Calculated properties

| Crystal | Symmetry | Theory | ΔE_mix vs. Cmc21 Sr2CdBi2 and Cmc21 Sr2ZnBi2 [meV per atom] |
|---|---|---|---|
| Sr4ZnCdBi4 | Cm | vdW-DF-cx | 2.147 |